Q: What does hybrid DFT (HSE06) give for ordered ZnTe0.125Se0.875 (P-4m2) (carriers: electrons)?
A: The HSE06 electron effective mass along the lightest direction is 0.14 m₀, the me* (HSE06, heaviest direction) is 0.14 m₀, the assured HSE06 electron DOS effective mass is 0.14 m₀, the HSE06 conduction-band complexity factor is 0.9, the assured Fermi surface complexity factor for electrons from HSE06 is 0.9 and the min[E_CB2(k) − E_CB1(k)] for k near the CBM (HSE06) is 1.29 eV.